r2SCAN run on InGaZnO4 (amorphous, quench rate = 270 K/ps), O atom (bonded to 3 In; 2.94 Å from the defect) at an O vacancy (charge +2; the missing O was bonded to 1 In, 1 Ga and 1 Zn; nearest metals Zn at 2.0 Å, In at 2.3 Å, Ga at 2.5 Å, Zn at 3.1 Å and In at 3.3 Å) (remark: not checked against measurements; a learned potential made the glass; without the cell's charged background, about 0.2 eV higher per unit of positive charge; with the core hole its sign may differ) finished: initial-state contribution to the O 1s binding energy shift from the average over O atoms in the defect-free film = -0.27 eV, initial-state O 1s core-level binding energy shift relative to the same atom in the defect-free structure = 0.12 eV